Calculated properties

amorphous SiO2 surface with OSiMe3 and OH coverages of 2.1 and 2.1 nm⁻², respectively, etch step (*O)3Si(OH) + HF(g) + NH3(g) → (*O)2SiF(OH) + *OH + NH3(g) (HF breaking the Si-O back bond, with NH3 as the proton's relay), at the silicon atom originally bound to oxygen at 1.60, 1.61, 1.62 and 1.65 Å, with the 1.61 Å bond being cleaved, 1.45 nm² slab model
functional: HSE06-D3(BJ)//r2SCAN+rVV10 with a ωB97M-V cluster correction
remark: r2SCAN+rVV10 missed its lab check on barriers; a lower path may exist; one patch of a glass that a learned potential made; one site of one small amorphous model
TS energy relative to isolated reactants: 0.25 eV
activation barrier in the backward direction from an intermediate: 0.18 eV